Cu1 O1 S1 Sc1 in P4/nmm, #129, (100) surface, 3.6 Å thick by GGA-PBEsol → surface energy 0.71 J/m²
LaFe in R-3m, (11-20) surface, 3.9 Å film by HSEsol (remark: doubtful: it includes the strain energy of another functional's geometry) → surface energy 1.01 J/m²
D019 Fe$_{3}$Ga, (10-10) surface, 13.2 Å thick by MACE-MPA-0 (machine-learned potential) → surface energy 1.62 J/m²
Fe7 Ni2 in P-3m1, #164, (0001) surface, 21.9 Å thick by EAM (force field) → surface energy 2.05 J/m²